{"compound": "CaMgC2N4", "space_group": "R-3m", "method": "DFT-r2SCAN", "conduction-band effective mass [m_0]": 0.83}
{"compound": "cyclododecasulfur (S)", "system": "(001)-plane biaxial strain: -1.5%", "method": "r2SCAN+D3(BJ)", "conduction-band effective mass [m_0]": 0.88}
{"compound": "Ga4Al2AsSb5", "space_group": "C2", "system": "+1% biaxial strain parallel to (001), zero out-of-plane strain", "method": "DFT-PBEsol", "remark": "doubtful: the gap is so narrow that the bands may be inverted", "conduction-band effective mass [m_0]": 0.02}
{"compound": "NaLiZnO2", "space_group": "P3m1", "system": "-3.6% uniaxial deformation along [0001], cell otherwise fixed", "method": "DFT (LDA)", "conduction-band effective mass [m_0]": 0.29}
{"compound": "Ba2ScBiO6", "space_group": "Fm-3m", "method": "AK13", "conduction-band effective mass [m_0]": 0.52}
{"compound": "Ag3NO3Se", "space_group": "R3c", "system": "uniaxial strain ∥ [1-100]: +1.5%", "method": "DFT-PBEsol", "conduction-band effective mass [m_0]": 0.53}
{"compound": "Cd2InSbO6", "space_group": "R3", "method": "DFT-HSE06", "conduction-band effective mass [m_0]": 0.21}
{"compound": "ordered In0.2Al0.8As0.8Sb0.2", "space_group": "R3m", "method": "DFT-PBEsol", "conduction-band effective mass [m_0]": 0.08}
{"compound": "fcc Ar", "space_group": "Fm-3m", "method": "vdW-DF3-opt1", "conduction-band effective mass [m_0]": 0.54, "measured": "electron mass = 0.5 m_e (solid, from Wannier series of Xe impurity, impurity exciton spectra)"}
{"compound": "RbMg4PAs2", "space_group": "P4/mmm", "method": "DFT-r2SCAN", "remark": "doubtful", "conduction-band effective mass [m_0]": 0.38}
{"compound": "WTe2", "space_group": "P-6m2", "system": "(0001)-plane biaxial strain: -1.5%", "method": "TASK", "conduction-band effective mass [m_0]": 0.47}
{"compound": "CH3N3O2S", "space_group": "P-1", "system": "uniaxial strain ∥ [001]: +1%", "method": "DFT (LDA)", "conduction-band effective mass [m_0]": 6.11}